Computed values

## BeAg2I4 [I-42m]
GFN1-xTB (tight binding) results
stiffness matrix element C13: 14.81 GPa
stiffness matrix element C33: 30.45 GPa
stiffness matrix element C44: 9.24 GPa
polycrystalline Poisson's ratio ν (Hill average): 0.314
isotropic aggregate VP: 2.250 km s⁻¹
polycrystalline transverse sound velocity: 1.171 km s⁻¹

## RbKTl₂Cl₄ [P2/m]
LDA results
average electron effective mass: 0.43 m_e